Within r²SCAN+rVV10, CaFe2O4-type Dy₂BaS₄ (T = 600 K) is found to have a force from third-order IFCs as % of that from second-order IFCs at classical thermal displacements of 25, a 100 × τ_4ph⁻¹/τ_total⁻¹ for heat-carrying modes of 8 and a percentage of κ_lat carried by phonon coherences of 12.
Within r2SCAN meta-GGA, IrRu₃O₈ (space group Immm) is found to have a Δa/a (%) per 1% ΔV/V of 0.19, a relative change in lattice constant b (%) for a volume expansion of 1% of 0.42 and a relative change in cell parameter c (%) for a relative volume change of 1% of 0.40.